1. a single Y adatom on Au(111): transition-state theory on r2SCAN+rVV10 (remark: this method missed its lab check on barriers; only a scale, as the barrier is under 3 kT) single-path hopping rate in the most favourable direction at 25 °C 1.7e+11 s⁻¹, single-path hopping rate in the most favourable direction at 100 °C 3e+11 s⁻¹, single-path hopping rate in the most favourable direction at 250 °C 5.6e+11 s⁻¹, single-path hopping rate in the most favourable direction at 400 °C 8e+11 s⁻¹
2. single Mo atom adsorbed on Ti(0001) at a biaxial strain of −3%: transition-state theory on RPBE (remark: not checked against measurements; probably depends on the cell's size; functionals disagree on its spin; the clean slab's structure differs between functionals; the prefactor is assumed, and may be tenfold off; only a scale, as the barrier is under 3 kT) single-path hopping rate in the most favourable direction at 400 °C 9.2e+11 s⁻¹
3. single Si adatom on one-layer MoTe₂: transition-state theory on r2SCAN+rVV10 (remark: this method missed its lab check on barriers; functionals disagree on its spin) single-path hopping rate in the most favourable direction at 25 °C 6.3e+09 s⁻¹, single-path hopping rate in the most favourable direction at 100 °C 1.6e+10 s⁻¹
4. single Ni adatom on 3% biaxially tensile-strained Cu(111): transition-state theory on RPBE with r2SCAN+rVV10's prefactor (remark: not checked against measurements; only a scale, as the barrier is under 3 kT) single-path hopping rate in the most favourable direction at 25 °C 3.7e+11 s⁻¹, single-path hopping rate in the most favourable direction at 100 °C 5.3e+11 s⁻¹, single-path hopping rate in the most favourable direction at 250 °C 7.9e+11 s⁻¹, single-path hopping rate in the most favourable direction at 400 °C 9.8e+11 s⁻¹
5. single Ga adatom on fully H-passivated 4H-SiC(0001), one H on every outermost Si atom: transition-state theory on rev-vdW-DF2 with r2SCAN+rVV10's prefactor (remark: the same calculation in r2SCAN+rVV10 missed its lab check on barriers; only a scale, as the barrier is under 3 kT) single-path hopping rate in the most favourable direction at 25 °C 3.5e+11 s⁻¹, single-path hopping rate in the most favourable direction at 100 °C 4.4e+11 s⁻¹, single-path hopping rate in the most favourable direction at 250 °C 5.8e+11 s⁻¹, single-path hopping rate in the most favourable direction at 400 °C 6.7e+11 s⁻¹
6. single Al adatom on the Al_0.75Cu_0.25 surface alloy on Al(111) (alloyed in the top layer only): transition-state theory on PBEsol with r2SCAN+rVV10's prefactor (remark: not checked against measurements; the added element's arrangement is assumed) single-path hopping rate in the most favourable direction at 25 °C 0.13 s⁻¹, single-path hopping rate in the most favourable direction at 100 °C 74 s⁻¹, single-path hopping rate in the most favourable direction at 250 °C 100000 s⁻¹, single-path hopping rate in the most favourable direction at 400 °C 5.8e+06 s⁻¹
7. single C adatom on one-layer WS₂: transition-state theory on r2SCAN+rVV10 (remark: this method missed its lab check on barriers; assumes that the spin changes freely along the path) single-path hopping rate in the most favourable direction at 25 °C 0.47 s⁻¹, single-path hopping rate in the most favourable direction at 100 °C 170 s⁻¹, single-path hopping rate in the most favourable direction at 250 °C 140000 s⁻¹, single-path hopping rate in the most favourable direction at 400 °C 5.8e+06 s⁻¹
8. a single Y adatom on Pd(111): transition-state theory on r2SCAN+rVV10 with PBEsol's prefactor (remark: this method missed its lab check on barriers; the slab's magnetism may be an artefact; only a scale, as the barrier is under 3 kT) single-path hopping rate in the most favourable direction at 250 °C 1.8e+11 s⁻¹, single-path hopping rate in the most favourable direction at 400 °C 3e+11 s⁻¹
9. one Au atom adsorbed on Si(111) with each topmost Si atom capped by a single Cl: transition-state theory on HSE06//r2SCAN+rVV10 with r2SCAN+rVV10's prefactor (remark: the same calculation in r2SCAN+rVV10 missed its lab check on barriers; the adatom is metastable, as it's lower once it enters or rearranges the surface; may depend on the cell and k-mesh) single-path hopping rate in the most favourable direction at 25 °C 5.7e+09 s⁻¹, single-path hopping rate in the most favourable direction at 100 °C 1.5e+10 s⁻¹
10. H_1 on Ag(100): transition-state theory on PBEsol with r2SCAN+rVV10's prefactor (remark: the same calculation in r2SCAN+rVV10 missed its lab check on barriers) single-path hopping rate in the most favourable direction at 25 °C 4.9e+09 s⁻¹, single-path hopping rate in the most favourable direction at 100 °C 1.8e+10 s⁻¹
11. Pd_1 on Ir(100): transition-state theory on RPBE with r2SCAN+rVV10's prefactor (remark: the same calculation in r2SCAN+rVV10 missed its lab check on barriers) single-path hopping rate in the most favourable direction at 25 °C 1.0 s⁻¹, single-path hopping rate in the most favourable direction at 100 °C 320 s⁻¹, single-path hopping rate in the most favourable direction at 250 °C 230000 s⁻¹, single-path hopping rate in the most favourable direction at 400 °C 8.7e+06 s⁻¹
12. B_1 on Zn(0001): transition-state theory on r2SCAN+rVV10 (remark: this method missed its lab check on barriers; the adatom is metastable, as it's lower once it enters or rearranges the surface; the adatom is partly embedded, or the surface buckles under it; the prefactor is assumed, and may be tenfold off) single-path hopping rate in the most favourable direction at 25 °C 8.4e+07 s⁻¹, single-path hopping rate in the most favourable direction at 100 °C 1e+09 s⁻¹, single-path hopping rate in the most favourable direction at 250 °C 1.8e+10 s⁻¹, single-path hopping rate in the most favourable direction at 400 °C 9.8e+10 s⁻¹
13. single Pd atom adsorbed on monolayer 1T-PtS₂: transition-state theory on PBEsol with r2SCAN+rVV10's prefactor (remark: the same calculation in r2SCAN+rVV10 missed its lab check on barriers; only a scale, as the barrier is under 3 kT) single-path hopping rate in the most favourable direction at 250 °C 8.7e+10 s⁻¹, single-path hopping rate in the most favourable direction at 400 °C 1.5e+11 s⁻¹
14. single Mn atom adsorbed on W(110) at a biaxial strain of −3%: transition-state theory on RPBE with r2SCAN+rVV10's prefactor (remark: not checked against measurements) single-path hopping rate in the most favourable direction at 25 °C 5.3e+06 s⁻¹, single-path hopping rate in the most favourable direction at 100 °C 7.3e+07 s⁻¹, single-path hopping rate in the most favourable direction at 250 °C 1.5e+09 s⁻¹, single-path hopping rate in the most favourable direction at 400 °C 7.6e+09 s⁻¹
15. a single Co adatom on Ru(0001) with W in a quarter of its top layer: transition-state theory on PBEsol with r2SCAN+rVV10's prefactor (remark: not checked against measurements; the added element's arrangement is assumed) single-path hopping rate in the most favourable direction at 25 °C 1.6e+07 s⁻¹, single-path hopping rate in the most favourable direction at 100 °C 1.8e+08 s⁻¹, single-path hopping rate in the most favourable direction at 250 °C 2.8e+09 s⁻¹, single-path hopping rate in the most favourable direction at 400 °C 1.3e+10 s⁻¹
16. single osmium adatom on the clean (001) face of tetragonal W₂N isostructural with β-Mo₂N: transition-state theory on rev-vdW-DF2 (remark: the same calculation in r2SCAN+rVV10 missed its lab check on barriers; the adatom is metastable, as it's lower once it enters or rearranges the surface; the surface is metastable, as it has a lower form) single-path hopping rate in the most favourable direction at 25 °C 4.4e-13 s⁻¹, single-path hopping rate in the most favourable direction at 100 °C 3.5e-08 s⁻¹, single-path hopping rate in the most favourable direction at 250 °C 0.014 s⁻¹, single-path hopping rate in the most favourable direction at 400 °C 17 s⁻¹
17. lone antimony adatom on bare cubic-phase TaN(100) with a distorted structure: transition-state theory on r2SCAN+rVV10 with rev-vdW-DF2's prefactor (remark: this method missed its lab check on barriers; the slab's magnetism may be an artefact; a soft, vacancy-free slab, unlike the real crystal) single-path hopping rate in the most favourable direction at 25 °C 2.3e+06 s⁻¹, single-path hopping rate in the most favourable direction at 100 °C 3.3e+07 s⁻¹, single-path hopping rate in the most favourable direction at 250 °C 6.8e+08 s⁻¹, single-path hopping rate in the most favourable direction at 400 °C 3.7e+09 s⁻¹
18. a single Al adatom on monolayer 1T-PtSe2: transition-state theory on PBEsol with r2SCAN+rVV10's prefactor (remark: the same calculation in r2SCAN+rVV10 missed its lab check on barriers) single-path hopping rate in the most favourable direction at 25 °C 4.4e+06 s⁻¹, single-path hopping rate in the most favourable direction at 100 °C 7.4e+07 s⁻¹, single-path hopping rate in the most favourable direction at 250 °C 1.9e+09 s⁻¹, single-path hopping rate in the most favourable direction at 400 °C 1.1e+10 s⁻¹
19. Ir adatom on monolayer MoS₂, biaxial tensile strain ε = 1.5%, single-adatom limit: transition-state theory on r2SCAN+rVV10 (remark: this method missed its lab check on barriers) single-path hopping rate in the most favourable direction at 25 °C 7.3e-05 s⁻¹, single-path hopping rate in the most favourable direction at 100 °C 0.16 s⁻¹, single-path hopping rate in the most favourable direction at 250 °C 1100 s⁻¹, single-path hopping rate in the most favourable direction at 400 °C 140000 s⁻¹
20. Ag_1 on Hf(0001): transition-state theory on PBEsol (remark: the same calculation in r2SCAN+rVV10 missed its lab check on barriers) single-path hopping rate in the most favourable direction at 25 °C 1.9e+10 s⁻¹, single-path hopping rate in the most favourable direction at 100 °C 4.5e+10 s⁻¹
21. single Sb atom adsorbed on monolayer 1T-ZrS₂: transition-state theory on rev-vdW-DF2 (remark: the same calculation in r2SCAN+rVV10 missed its lab check on barriers; assumes that the spin changes freely along the path; the prefactor is assumed, and may be tenfold off) single-path hopping rate in the most favourable direction at 25 °C 1.1e+07 s⁻¹, single-path hopping rate in the most favourable direction at 100 °C 2e+08 s⁻¹, single-path hopping rate in the most favourable direction at 250 °C 5.8e+09 s⁻¹, single-path hopping rate in the most favourable direction at 400 °C 4e+10 s⁻¹
22. a single Co adatom on two layers of pseudomorphic W on Mo(110): transition-state theory on RPBE with r2SCAN+rVV10's prefactor (remark: not checked against measurements; functionals disagree on its spin; the added element's arrangement is assumed) single-path hopping rate in the most favourable direction at 25 °C 970 s⁻¹, single-path hopping rate in the most favourable direction at 100 °C 77000 s⁻¹, single-path hopping rate in the most favourable direction at 250 °C 1.1e+07 s⁻¹, single-path hopping rate in the most favourable direction at 400 °C 1.8e+08 s⁻¹
23. lone Co adatom on two epitaxial W monolayers strained to the in-plane lattice of the underlying Ta(110): transition-state theory on r2SCAN+rVV10 (remark: not checked against measurements; the added element's arrangement is assumed) single-path hopping rate in the most favourable direction at 25 °C 190 s⁻¹, single-path hopping rate in the most favourable direction at 100 °C 20000 s⁻¹, single-path hopping rate in the most favourable direction at 250 °C 3.9e+06 s⁻¹, single-path hopping rate in the most favourable direction at 400 °C 7.3e+07 s⁻¹
24. Na/TiN(100) (single adatom, bare surface): transition-state theory on RPBE with r2SCAN+rVV10's prefactor (remark: the same calculation in r2SCAN+rVV10 missed its lab check on barriers; the program warned about an electronic state; only a scale, as the barrier is under 3 kT) single-path hopping rate in the most favourable direction at 25 °C 2.5e+11 s⁻¹, single-path hopping rate in the most favourable direction at 100 °C 3.9e+11 s⁻¹, single-path hopping rate in the most favourable direction at 250 °C 6.3e+11 s⁻¹, single-path hopping rate in the most favourable direction at 400 °C 8.3e+11 s⁻¹
25. isolated Au adatom on monolayer-H-covered diamond(111), one H bonded to each top C atom: transition-state theory on r2SCAN+rVV10 (remark: this method missed its lab check on barriers; a barrier under about 0.01 eV isn't resolved; the search for paths was incomplete; the prefactor is assumed, and may be tenfold off; only a scale, as the barrier is under 3 kT) single-path hopping rate in the most favourable direction at 25 °C 4.9e+12 s⁻¹, single-path hopping rate in the most favourable direction at 100 °C 6.5e+12 s⁻¹, single-path hopping rate in the most favourable direction at 250 °C 9.5e+12 s⁻¹, single-path hopping rate in the most favourable direction at 400 °C 1.3e+13 s⁻¹
26. a single B adatom on bare WC(0001), ending in W: transition-state theory on RPBE with r2SCAN+rVV10's prefactor (remark: the same calculation in r2SCAN+rVV10 missed its lab check on barriers) single-path hopping rate in the most favourable direction at 25 °C 9.1e+09 s⁻¹, single-path hopping rate in the most favourable direction at 100 °C 3.4e+10 s⁻¹, single-path hopping rate in the most favourable direction at 250 °C 1.5e+11 s⁻¹, single-path hopping rate in the most favourable direction at 400 °C 3.6e+11 s⁻¹
27. Ni_1 on Fe(100): transition-state theory on RPBE (remark: the same calculation in r2SCAN+rVV10 missed its lab check on barriers) single-path hopping rate in the most favourable direction at 25 °C 0.0010 s⁻¹, single-path hopping rate in the most favourable direction at 100 °C 1.3 s⁻¹, single-path hopping rate in the most favourable direction at 250 °C 4700 s⁻¹, single-path hopping rate in the most favourable direction at 400 °C 430000 s⁻¹
28. Ag/InP(110) (single adatom, bare surface): transition-state theory on rev-vdW-DF2 with r2SCAN+rVV10's prefactor (remark: the same calculation in r2SCAN+rVV10 missed its lab check on barriers) single-path hopping rate in the most favourable direction at 25 °C 1e+09 s⁻¹, single-path hopping rate in the most favourable direction at 100 °C 4.4e+09 s⁻¹, single-path hopping rate in the most favourable direction at 250 °C 2.3e+10 s⁻¹, single-path hopping rate in the most favourable direction at 400 °C 5.6e+10 s⁻¹
29. Au/GaAs(110) (single adatom, bare surface): transition-state theory on HSE06//r2SCAN+rVV10 with r2SCAN+rVV10's prefactor (remark: the same calculation in r2SCAN+rVV10 missed its lab check on barriers) single-path hopping rate in the most favourable direction at 25 °C 7.7e+08 s⁻¹, single-path hopping rate in the most favourable direction at 100 °C 3.4e+09 s⁻¹, single-path hopping rate in the most favourable direction at 250 °C 1.8e+10 s⁻¹, single-path hopping rate in the most favourable direction at 400 °C 4.7e+10 s⁻¹